| Crystal | Space group | System | Method | Remark | ΔHf [eV per atom] | observed |
|---|---|---|---|---|---|---|
| CrMoCN | P3m1 | - | DFT (PBE) | doubtful | -0.25 | - |
| CoSb2Te4 | R-3m | atomically thin sheet, 1 layer thick | optB88-vdW | doubtful: it includes the strain energy of another functional's geometry | 0.11 | - |
| Hf2CN | R-3m | - | DFT (PBE) | doubtful: it includes the strain energy of another functional's geometry | -1.52 | - |
| Pt3Ni3Ge2Si | Pm | - | PET-OMat-S (machine-learned potential) | - | -0.42 | - |
| FeB-type hafnium monosilicide | - | - | PET-OMat-S (machine-learned potential) | - | -0.81 | formation enthalpy -34 kcal/mol (298 K, listed as formation energy) |
| VMo3Te8 | Pm | - | vdW-DF-cx | doubtful: it includes the strain energy of another functional's geometry | -0.28 | - |
| LaLuY2O6 | Pm | - | DFT (PBEsol) | - | -3.58 | - |
| WRuN | P4/nmm | - | DFT (PBEsol) | - | -0.14 | - |
| L21 Co2ZnGe | - | - | DFT (PBE) | doubtful: it includes the strain energy of another functional's geometry | -0.08 | - |
| CdHgSeTe | P3m1 | - | PET-OMat-S (machine-learned potential) | - | -0.33 | - |
| Mg2SnSiN4 | I-4 | - | revPBE | doubtful: it includes the strain energy of another functional's geometry | -0.67 | - |
| CaZrTe3 | Pnma | - | PET-MAD-S 1.6 (machine-learned potential) | - | -1.32 | - |
| HfSnS4 | P2_1 | - | RPBE | doubtful: it includes the strain energy of another functional's geometry | -0.72 | - |
| MoVS4 | Pmma | - | PET-MAD-S 1.6 (machine-learned potential) | doubtful: it includes the strain energy of another functional's geometry | -1.01 | - |
| MoSiO4 | Cmmm | - | DFT (PBEsol) | - | -2.35 | - |
| coesite (silica) | - | - | PBEsol+D3(BJ) | doubtful: it includes the strain energy of another functional's geometry | -2.84 | formation enthalpy -906 kJ/mol (coesite) |
| silver arsenate | P-43n | - | DFT (PBEsol) | doubtful | -0.62 | formation enthalpy -634.29 kJ/mol (298.15 K) |
| MoReS4 | C2/m | - | PBE+D3(BJ) | - | -0.71 | - |
| Na4Ag4SeSTe2 | I4mm | - | PBEsol+D3 | - | -0.58 | - |
| ZrTe2 | P-3m1 | sheet, 1 layer | PET-OMat-S (machine-learned potential) | doubtful: it includes the strain energy of another functional's geometry | -0.89 | - |
| Si5C4Ge | Imm2 | - | TPSS | doubtful: it includes the strain energy of another functional's geometry | -0.07 | - |
| AlIn3AsSb3 | Amm2 | - | DFT (PBEsol) | - | -0.09 | - |
| KRbSr2Cl6 | Cmmm | - | PBE+D3(BJ)+SOC | doubtful: it includes the strain energy of another functional's geometry | -2.55 | - |
| Pt2In3Sn | R3m | - | DFT (PBE) | - | -0.46 | - |
| ZrNiGeSi | Pm | - | DFT (PBEsol) | - | -0.46 | - |
| Hf2ZrSSe5 | Cm | - | r2SCAN+D3(BJ) | - | -1.62 | - |
| Si3C2Ge | C222_1 | - | DFT (PBEsol) | - | 0.17 | - |
| ZrSnSe2Te2 | Pm | - | PBE+D3(BJ) | - | -0.63 | - |
| VWMoSi6 | Fmm2 | - | SevenNet-l3i5 (machine-learned potential) | - | -0.43 | - |
| PbSnSe2 | R-3m | - | DFT (PBEsol) | - | -0.49 | - |
| Zr2NiZnAl2 | C2/m | - | vdW-DF-C09 | doubtful: it includes the strain energy of another functional's geometry | -0.42 | - |
| TaVNbWO8 | Imm2 | - | WC | doubtful: it includes the strain energy of another functional's geometry | -2.53 | - |